Simulation summary

Calculations on tetragonal Sn3Pd12Hf [P4/mmm, No. 123] with r2SCAN yield a real part of the relative permittivity at 633 nm of -5.4 and an imaginary part of the dielectric function at 633 nm of 34.
With r2SCAN+rVV10 shifted to the HSE06 gap, we obtain for triclinic C16H48Si8 [P-1, No. 2] a long-wavelength refractive index of 1.73, a high-frequency dielectric constant ε∞ of 3.00, a refractive index at a wavelength of 589 nm of 1.77, a long-wavelength birefringence of 0.053, a birefringence value (Δn) at λ = 589 nm of 0.067 and a constringence of 27.